First-principles data

bare Ru(0001), tetrakis(dimethylamido)hafnium adsorbed on a full inhibitor layer of 1-hexene (bound by BuCHCH2 → C6H11* + ½ H2; 4.4 per nm²), 1.57 nm² cell by r2SCAN+rVV10 (remark: not checked against measurements) => molecular ΔE_ads (negative for binding) -0.73 eV
bare copper(111), (1-ethyl-1,4-cyclohexadiene)(ethylbenzene)ruthenium adsorbed, 1.48 nm² cell by r2SCAN+rVV10 => molecular ΔE_ads (negative for binding) -1.29 eV